DFT results

According to PBE+D3(BJ), TaWSSe$_{3}$ in P3m1 (uniaxial strain ∥ [11$\bar{2}$0]: -3%) has a volume per atom of 20 Å3/atom.
According to DFT-r2SCAN, InGa$_{4}$AlSb$_{6}$ in Cm (-3% equibiaxial strain in (001)) has a cell parameter a of 14.13 Å, a unit-cell parameter b of 4.270 Å, a unit cell dimension c of 12.65 Å, a mass density of 5.518 g/cc, an avg. NN distance r$_{NN}$ of 2.632 Å and a minimum first-shell coordination distance d$_{min}$ of Sb of 2.601 Å.
According to Stillinger-Weber (force field), Cd$_{3}$ZnSe$_{4}$ in Cm (+2% equibiaxial strain in (010)) has a volume per atom of 27 Å3/atom.
According to DFT-PBEsol, Ti$_{6}$IrAu in Pm$\bar{3}$ has a volume per atom of 16 Å3/atom.
According to DFT-PBEsol, Co$_{3}$IrSi$_{4}$ in R3 has a mass density of 8.784 g/cc, an avg. NN distance r$_{NN}$ of 2.333 Å, a cell parameter a of 6.353 Å, a unit cell dimension c of 7.810 Å and a mean distance d$_{avg}$ of the 13 nearest atoms from the Ir site of 2.601 Å.
According to DFT-PBEsol, Al3GaN4 in Pm-3m (at 16 GPa) has a softest optical mode frequency at q = 0 (negative if unstable) of 240.2 cm-1.
According to DFT-PBEsol, TaRuCN in P$\bar{6}$ has a density of states within about 0.4 eV of the Fermi energy of 0.609 states/eV per atom.
At the DFT-PBEsol level, a 2D sheet of KSbSeTe shows an electron affinity (EA) of 4.5 eV.
According to DFT-r2SCAN, Pb2ZrNbO6 in P4/mmm (started as P4/mmm) has a cell parameter a of 4.111 Å, a unit cell dimension c of 8.227 Å, a mass density of 8.296 g/cc, an avg. NN distance r$_{NN}$ of 2.210 Å and a d$_{min}$(Pb–any atom) of 2.906 Å.
At the DFT-PBEsol level, Mg$_{2}$TiSiO$_{6}$ in R3 shows a ΔH$_{f}$ of -2.9 eV per atom.
According to DFT-PBEsol, GaAlAsSb in P3m1 has a cell parameter a of 4.160 Å, a unit cell dimension c of 6.865 Å, a mass density of 4.734 g/cc, an avg. NN distance r$_{NN}$ of 2.516 Å, a minimum first-shell coordination distance d$_{min}$ of Al of 2.513 Å and a maximum distance from Al to its first-shell neighbors of 2.670 Å.
At the WC level, HfZrSi2O8 in I-4m2 shows a volume per atom of 11 Å3/atom.
According to DFT-PBE, a 2D sheet of Ga$_{2}$SeTe$_{2}$ has a density of states within about 0.2 eV of the Fermi energy of 0.401 states/eV per atom.
At the DFT-PBE level, VNb$_{2}$N$_{3}$ in P$\bar{6}$2m shows a mass density of 7.673 g/cc, an avg. NN distance r$_{NN}$ of 2.140 Å, a cell parameter a of 5.063 Å, a unit cell dimension c of 5.434 Å and a mean distance d$_{avg}$ of the 6 nearest atoms from the V site of 2.125 Å.
According to AM05, FePt in R$\bar{3}$m has a computed energy gap of 0.0 eV. Experimentally, FePt (P4/mmm) has a band gap of 0 eV (metallic, no gap).
At the rev-vdW-DF2 level, a 2D sheet of NbMoS$_{3}$Se (uniaxially strained by -1.5% along a shortest lattice vector) shows a computed energy gap of 0.0 eV.
At the DFT-PBE level, Ba2RuNbO6 in P4/mmm (+2.4% biaxial strain in the (110) plane, other dimensions held) shows a density of states within about 0.2 eV of the Fermi energy of 0.264 states/eV per atom, a strain energy of 15.70 meV per atom and a mean in-plane stress (negative in compression) of 7.716 GPa.
According to DFT-PBE, Pb$_{2}$HfTiO$_{6}$ in Pmm2 ((001) in-plane biaxial strain of -3%, no out-of-plane cell relaxation) has a strain energy of 27.78 meV per atom and a mean in-plane stress (negative in compression) of -10.99 GPa.
According to DFT-PBEsol, Ga$_{2}$Se$_{3}$ in P6$_{1}$22 (at a pressure of 4.5 GPa) has a cell parameter a of 6.503 Å, a unit cell dimension c of 18.15 Å, a mass density of 5.641 g/cc, an avg. NN distance r$_{NN}$ of 2.360 Å, a minimum first-shell coordination distance d$_{min}$ of Se of 2.337 Å and a maximum distance from Se to its first-shell neighbors of 2.467 Å.
At the DFT-PBE level, CdPbTe$_{2}$ in P$\bar{4}$m2 shows a computed minimum direct band gap of 1.233 eV.
According to PET-OMat-S (machine-learned potential), AuGaBi$_{2}$ in P3m1 has a polycrystalline shear modulus in the Voigt-Reuss-Hill approximation of 3.34 GPa, a VRH-averaged elastic modulus E of 9.73 GPa, an elastic modulus C$_{11}$ of 39.84 GPa, an elastic modulus C$_{12}$ of 32.77 GPa, an elastic modulus C$_{13}$ of 32.84 GPa and an elastic modulus C$_{33}$ of 69.98 GPa.
According to DFT-PBEsol, SnGe in F$\bar{4}$3m (at a pressure of 4.5 GPa) has a volume per atom of 27 Å3/atom.
According to AM05, MgCoO$_{2}$ in Pmn2$_{1}$ has a magnetization M of 0.8 μB/atom.
At the optB88-vdW level, Cu$_{2}$STe in Cm shows a density of states within about 0.4 eV of the Fermi energy of 0.789 states/eV per atom.